Computed values

| Formula | Symmetry | Case | Method | Remark | Isotropic hyperfine coupling constant of ¹⁷⁷Hf [MHz] | ¹⁷⁷Hf anisotropic hyperfine parameter b (A∥ = a + 2b) [MHz] |
|---|---|---|---|---|---|---|
| HfO₂ | Pca2₁, #29 | silicon replacing hafnium paired with yttrium replacing hafnium, charge 0, spin 1/2, about C1 symmetry, nucleus: Hf with 7 O at 2.08 to 2.34 Å, 3.38 Å from the atom with the most spin | HSE06 | a lower, rearranged state exists; the electron may be partly the host's own; the isotropic part lacks core polarization | -11.1 | 0.36 |